Computed values

With DFT-HSE06, we obtain for Y on Al's site next to Y on Al's site in α-Al2O3 (R-3c) (charge -1, spin 1/2, about C1 symmetry, nucleus: O with 4 Al at 1.91 to 2.06 Å, 3.05 Å from the atom with the most spin) a smallest-magnitude principal value of the ¹⁷O hyperfine tensor of -21.3 MHz, a principal component of A(¹⁷O) with the second-largest magnitude of -21.5 MHz, an oxygen-17 hyperfine interaction tensor eigenvalue farthest from zero of -23.7 MHz and a core-polarisation term of the isotropic ¹⁷O HFCC of -0.05 MHz.
With DFT-HSE06, we obtain for vanadium replacing Zr in monoclinic zirconium oxide (charge -2, spin 3/2, about C1 symmetry, nucleus: O with 3 Zr at 2.08 to 2.15 Å, 2.71 Å from the atom with the most spin) a smallest-magnitude principal value of the ¹⁷O hyperfine tensor of -5.78 MHz, a principal component of A(¹⁷O) with the second-largest magnitude of -5.93 MHz, an oxygen-17 hyperfine interaction tensor eigenvalue farthest from zero of -8.87 MHz and a core-polarisation term of the isotropic ¹⁷O HFCC of 0.53 MHz.
With DFT-HSE06, we obtain for the Sr_Hf-S_O associate in monoclinic hafnium dioxide (charge +1, spin 1/2, on the O site with 3 Hf at a mean 2.08 Å, about C1 symmetry, nucleus: O with 1 S at 1.66 Å, 2 Hf at 2.19 to 2.25 Å and 1 Sr at 2.46 Å, 1.66 Å from the atom with the most spin) (remark: this charge is never the stable one) a smallest-magnitude principal value of the ¹⁷O hyperfine tensor of -0.85 MHz, a principal component of A(¹⁷O) with the second-largest magnitude of 3.24 MHz, an oxygen-17 hyperfine interaction tensor eigenvalue farthest from zero of -73.5 MHz and a core-polarisation term of the isotropic ¹⁷O HFCC of 19.1 MHz.
With DFT-HSE06, we obtain for the N_O-Al_Ge associate in α-quartz germanium oxide (P3₁21, #152) (charge 0, spin 1, about C1 symmetry, nucleus: O with 2 Ge at 1.74 Å, 3.05 Å from the atom with the most spin) a smallest-magnitude principal value of the ¹⁷O hyperfine tensor of -2.32 MHz, a principal component of A(¹⁷O) with the second-largest magnitude of -2.38 MHz, an oxygen-17 hyperfine interaction tensor eigenvalue farthest from zero of -5.68 MHz and a core-polarisation term of the isotropic ¹⁷O HFCC of 0.64 MHz.
With DFT-HSE06, we obtain for Ca on Ga's site next to Zr on Ga's site in beta-Ga2O3 (C2/m) (charge +1, spin 1/2, on the Ga site with 6 O at a mean 2.00 Å and the Ga site with 6 O at a mean 2.00 Å, about C1 symmetry, nucleus: O with 3 Ga at 1.86 to 1.95 Å, 2.74 Å from the atom with the most spin) a smallest-magnitude principal value of the ¹⁷O hyperfine tensor of -0.79 MHz, a principal component of A(¹⁷O) with the second-largest magnitude of -1.12 MHz, an oxygen-17 hyperfine interaction tensor eigenvalue farthest from zero of -24.8 MHz and a core-polarisation term of the isotropic ¹⁷O HFCC of 6.37 MHz.
Calculations on La on Hf's site next to Y on Hf's site in HfSiO4 (I41/amd) (charge 0, spin 1, about C1 symmetry, nucleus: O with 1 Si at 1.65 Å and 1 Hf at 2.09 Å, with the most spin) with DFT-HSE06 (remark: the defect's images may have set the spin's place) yield a smallest-magnitude principal value of the ¹⁷O hyperfine tensor of 17.9 MHz, a principal component of A(¹⁷O) with the second-largest magnitude of 18.5 MHz, an oxygen-17 hyperfine interaction tensor eigenvalue farthest from zero of -120 MHz and a core-polarisation term of the isotropic ¹⁷O HFCC of 38.9 MHz.